DFT results

When layered perovskite Sr<sub>2</sub>VO<sub>4</sub> ((100) biaxial strain, ε<sub>∥</sub> = +2.4%, ε<sub>⊥</sub> = 0) is calculated with r2SCAN meta-GGA, the magnetic moment is 0.14 μB per atom.